Simulation summary

Q: What does HSE06 give for the (001) surface of FeCoNi3 (space group Cmcm) (3.5 Å film) (remark: doubtful: the run may have ended in a false, metastable or unconverged electronic or spin state)?
A: The workfunction is 4.5 eV.

Q: What does r2SCAN give for the (100) surface of LaBi2Sb2 (space group Cmcm) (6.7 Å film)?
A: The workfunction is 4.0 eV.

Q: What does vdW-DF2 give for the (0001) YZr3 surface (space group P63/mmc, hexagonal) (10.4 Å thin film)?
A: The workfunction is 3.1 eV.

Q: What does r2SCAN+rVV10 give for the (100) MgLa2Y surface (space group I-4m2, tetragonal) (7.4 Å thin film)?
A: The workfunction is 3.1 eV.

Q: What does HSE06 give for the (110) surface of ZrTiPdIn (space group P4mm) (8.5 Å film)?
A: The workfunction is 4.0 eV.

Q: What does PBEsol give for the (11-20) surface of Zr3NbN4 (space group R-3m) (6.4 Å film)?
A: The workfunction is 3.0 eV.

Task: estimate the HSE06 result for the (110) Sc2IrAl surface (space group P4/mmm, tetragonal) (11.6 Å thin film).
Answer: workfunction 4.1 eV

Q: What does r2SCAN+rVV10 give for the (0001) surface of Ir3Rh (space group P63/mmc) (4.4 Å film)?
A: The workfunction is 5.4 eV.

Task: estimate the HISS result for the (010) ZrAgAl surface (space group Cmcm, orthorhombic) (8.0 Å thin film) (remark: doubtful).
Answer: workfunction 4.5 eV

Task: estimate the HSEsol result for the (10-11) surface of La2CuAl6Si4 (space group R-3m) (7.2 Å film).
Answer: workfunction 3.6 eV

Task: estimate the PBEsol result for the (001) surface of CaMg4Ag2 (space group P42/mnm) (6.8 Å film).
Answer: workfunction 3.5 eV

Q: What does MGGAC give for the (101) TaPt surface (space group P4/mmm, tetragonal) (9.2 Å thin film)?
A: The workfunction is 4.9 eV.

Q: What does r2SCAN+rVV10 give for the (010) Ca2MnBiO6 surface (space group C2/m, monoclinic) (11.1 Å thin film) (remark: not the ground state)?
A: The workfunction is 5.1 eV.

Q: What does r2SCAN-L give for the (100) NiHfAs2 surface (space group P4/nmm, tetragonal) (9.5 Å thin film)?
A: The workfunction is 4.4 eV.

Q: What does PBEsol give for the (110) Ca5Mg surface (space group P4/mmm, tetragonal) (11.1 Å thin film)?
A: The workfunction is 2.9 eV.

Q: What does PBEsol give for the (111) surface of Cu3Si (space group Pm-3m) (10.4 Å film)?
A: The workfunction is 4.9 eV.

Q: What does r2SCAN+SOC give for the (010) HfMoN2 surface (space group Pnma, orthorhombic) (4.5 Å thin film)?
A: The workfunction is 3.9 eV.

Task: estimate the PBEsol result for the (110) SnCoGe surface (space group F-43m, cubic) (14.5 Å thin film).
Answer: workfunction 4.6 eV

Task: estimate the HSE06 result for the (100) Ta5Pt surface (space group C2/m, monoclinic) (19.3 Å thin film).
Answer: workfunction 4.2 eV

Task: estimate the r2SCAN result for a thin (110)-oriented layer of TaNiGa (approx. thickness 12 Å, Sn instead of the outermost Ga).
Answer: workfunction 4.1 eV

Q: What does vdW-DF3-opt1 give for the (010) PdZn5 surface (space group Amm2, orthorhombic) (8.4 Å thin film)?
A: The workfunction is 4.6 eV.

Q: What does r2SCAN-L give for the (10-11) surface of Sc4Ir2Pt (space group R-3m) (7.7 Å film)?
A: The workfunction is 2.9 eV.

Task: estimate the r2SCAN result for the (100) surface of TaNb2Mo3 (space group Pmma) (9.1 Å film).
Answer: workfunction 4.6 eV

Task: estimate the r2SCAN+rVV10 result for the (110) surface of V3Cr5 (space group P4/mmm) (8.1 Å film).
Answer: workfunction 4.9 eV